Calculated properties

At the PBE level, a neutral O vacancy (site 1 of 2) in BaZrO3 (space group Cmmm) (under +1.2% of biaxial strain in the (110) plane, 30-atom cell) shows a mean outward shift of the defect site's first shell of neighbours of 0.036 Å and a largest shift of a host atom of 0.062 Å.
At the PBEsol+D3 level, Sb substituting for Te (Sb_Te) (site 3 of 3) in monoclinic ordered Mg0.5Zn0.5Se0.25Te0.75 (space group Pm) ((001) biaxial strain ε = +2% ({0001} in hexagonal indices), substitution fraction 1/12) (remark: doubtful) shows a net spin moment of the cell of 0.264 μB and a largest spin moment on one atom of 0.116 μB.
At the GLLB-SC level, trigonal SnGe2SeTe2 (space group P3m1) shows a calculated band gap of 0.9 eV.
According to PBE, the (100) surface of RuNiGe2 (space group P21) (4.8 Å film) has a work function of 4.5 eV.
At the rVV10 level, neutral W on the Mo site (W_Mo) (site 2 of 3) in trigonal ordered W0.25Mo0.75STe (space group P3m1) (36-atom supercell, referenced to the pure elements) shows a formation energy of 0.2 eV.
According to PBEsol, monoclinic ordered CdAl1.5Ga0.5Se4 (space group C2) has an electron effective mass of 0.17 electron masses.
According to PBEsol, the rhombohedral ordered GaP0.2As0.8(11-20) surface (space group R3m) (slab thickness = 7.9 Å) has an ionization energy of 5.0 eV.
According to PBE, the (010) surface of α-PbF2 (space group Pnma) (7.8 Å film) has an ionization energy of 6.7 eV.
According to PBE, cubic CsI has a static dielectric constant of 9. Measurements on CsI (Pm-3m) find a static permittivity of 6.59.
According to PBEsol, MoW2GeSi5 (space group Cm) has a volume of 14 Å³ per atom.
At the revPBE level, an isolated sheet of HfZrTiSe6 shows an electron affinity of 5.1 eV.
According to PET-OMAD-S (machine-learned potential), the orthorhombic In2GaSb2As(100) surface (space group Imm2) (slab thickness = 8.8 Å) has a surface energy of 0.4 J/m².
At the PBE level, neutral La on the Fe site (La_Fe) in tetragonal LaFeSi (space group P4/nmm) (24-atom supercell, referenced to the pure elements) (remark: doubtful: it includes the strain energy of another functional's geometry) shows a formation energy of 4.0 eV.
According to MACE-MPA-0 (machine-learned potential), the neutral P self-interstitial (P_i) in GaP (32-atom simulation cell, Ga-rich chemical potentials) has a formation energy of 4.1 eV.
According to r2SCAN, monoclinic KNa2TaNb2O9 (space group Pm) has a mean distance from K to its 12 nearest neighbours of 2.832 Å and a mean distance from Na to its 12 nearest neighbours of 2.814 Å.
At the revPBE level, the neutral Sc vacancy (V_Sc) (site 2 of 3) in monoclinic Sc5AlN6 (space group P2/m) (24-site supercell) shows a largest spin moment on one atom of 0.154 μB.